Simulation summary

pseudomorphic platinum on a single layer of MoS₂ | r2SCAN+rVV10 (remark: this method missed its lab check on wetting) | energy per atom to add monolayer 1 from the unstrained bulk metal (negative if it wets) 1.94 eV | energy per atom to add monolayer 2 from the unstrained bulk metal 0.36 eV | energy per atom to add monolayer 3 from the unstrained bulk metal 0.20 eV | change in surface energy from the first monolayer, against the bulk metal 3.56 J/m² | binding energy per atom of the first monolayer against free atoms (positive if bound) 4.17 eV
pseudomorphic Re/W(100) | RPBE (remark: the same calculation in r2SCAN+rVV10 missed its lab check on wetting) | energy per atom to add monolayer 1 from the unstrained bulk metal (negative if it wets) -0.39 eV | energy per atom to add monolayer 2 from the unstrained bulk metal 0.30 eV | energy per atom to add monolayer 3 from the unstrained bulk metal 0.16 eV | change in surface energy from the first monolayer, against the bulk metal -0.61 J/m² | binding energy per atom of the first monolayer against free atoms (positive if bound) 7.43 eV | energy per atom to bury the first monolayer under the substrate's top layer 0.36 eV
pseudomorphic V/Pt(111) | RPBE (remark: the same calculation in r2SCAN+rVV10 missed its lab check on wetting) | energy per atom to add monolayer 1 from the unstrained bulk metal (negative if it wets) 0.05 eV | energy per atom to add monolayer 2 from the unstrained bulk metal -0.19 eV | energy per atom to add monolayer 3 from the unstrained bulk metal 0.07 eV | change in surface energy from the first monolayer, against the bulk metal 0.12 J/m² | binding energy per atom of the first monolayer against free atoms (positive if bound) 4.78 eV | energy per atom to bury the first monolayer under the substrate's top layer -1.48 eV
coherently strained Re film on bare cubic TaN(100) | rev-vdW-DF2 (remark: the same calculation in r2SCAN+rVV10 missed its lab check on wetting; depends on the slab's thickness, as the crystal is unstable; includes a change of the substrate itself; a soft, vacancy-free slab, unlike the real crystal; the slab's layers can slide, which moves energies by 0.2 eV) | energy per atom to add monolayer 1 from the unstrained bulk metal (negative if it wets) 1.80 eV | change in surface energy from the first monolayer, against the bulk metal 3.00 J/m² | binding energy per atom of the first monolayer against free atoms (positive if bound) 6.28 eV
epitaxial Co film lattice-matched in plane to the bare TaC(100) substrate | r2SCAN+rVV10 (remark: this method missed its lab check on wetting; the reference is hcp Co, though this method puts fcc lower) | energy per atom to add monolayer 1 from the unstrained bulk metal (negative if it wets) 1.12 eV | energy per atom to add monolayer 2 from the unstrained bulk metal -0.33 eV | energy per atom to add monolayer 3 from the unstrained bulk metal 0.22 eV | change in surface energy from the first monolayer, against the bulk metal 1.81 J/m²
pseudomorphic V/Rh(110) | RPBE (remark: the same calculation in r2SCAN+rVV10 missed its lab check on wetting) | energy per atom to add monolayer 1 from the unstrained bulk metal (negative if it wets) -0.63 eV | energy per atom to add monolayer 2 from the unstrained bulk metal 0.43 eV | energy per atom to add monolayer 3 from the unstrained bulk metal -0.20 eV | change in surface energy from the first monolayer, against the bulk metal -0.96 J/m² | binding energy per atom of the first monolayer against free atoms (positive if bound) 5.46 eV | energy per atom to bury the first monolayer under the substrate's top layer -0.47 eV
pseudomorphic Os/Al(100) | RPBE (remark: the same calculation in r2SCAN+rVV10 missed its lab check on wetting) | energy per atom to add monolayer 1 from the unstrained bulk metal (negative if it wets) 1.17 eV | energy per atom to add monolayer 2 from the unstrained bulk metal -0.06 eV | energy per atom to add monolayer 3 from the unstrained bulk metal 0.47 eV | change in surface energy from the first monolayer, against the bulk metal 2.26 J/m² | binding energy per atom of the first monolayer against free atoms (positive if bound) 6.43 eV | energy per atom to bury the first monolayer under the substrate's top layer -1.66 eV
pseudomorphic Pt on O-terminated TiN(111) (1 ML O at the next N positions) | rev-vdW-DF2 (remark: the same calculation in r2SCAN+rVV10 missed its lab check on wetting; an idealized termination) | energy per atom to add monolayer 1 from the unstrained bulk metal (negative if it wets) 1.83 eV | energy per atom to add monolayer 2 from the unstrained bulk metal 0.02 eV | energy per atom to add monolayer 3 from the unstrained bulk metal 0.03 eV | change in surface energy from the first monolayer, against the bulk metal 3.79 J/m²